Crystal & Symmetry & Method & Bulk modulus B_0 [GPa] \\
\hline
ZrHf₄C₂N₃ & I4mm & GGA-PBEsol & 265 \\
Ba3La3AsP2Se3 & Cm & r2SCAN meta-GGA & 53 \\
Sn₆PdPt₂ & P-3m1 & GGA-PBEsol & 103 \\
AgAlTe2 & P-4m2 & PET-OMat-S+D3(BJ) (machine-learned potential) & 49 \\
SiGe₅O₁₂ & Cm & rigid-ion Morse (force field) & 40 \\
Ca3Ag3As2P & P-62m & GGA-PBEsol & 72 \\
Ni₃Pd₂ & R-3m & EAM (force field) & 151 \\
PbSr₄S₅ & I4/m & GGA-PBEsol & 55 \\